Simulation summary

| Crystal | Symmetry | System | Theory | Remark | Result |
|---|---|---|---|---|---|
| FeCo3 | P-6m2 | platinum on the iron site (Pt_Fe), 1 of 9 replaced | DFT (PBEsol) | - | density of states within about 0.4 eV of the Fermi level 1.160 states/eV per atom; spin polarisation near the Fermi level -31.21 %; net spin moment of the cell 60.72 μB; largest spin moment on one atom 2.195 μB |
| fluorite-type plumbous fluoride | - | sodium on the lead site (Na_Pb), 1 of 8 replaced | DFT-LDA | doubtful | net spin moment of the cell 0.001 μB; largest spin moment on one atom 0.000 μB |
| CoAuSe4 | P2_1/c | (010) surface plane, 6.0 Å thick | RPBE | - | theoretical band gap 0.00 eV |
| sodium metaantimonite | C2/c | (001) surface plane, 8.7 Å thick | DFT (PBEsol) | - | theoretical band gap 1.74 eV |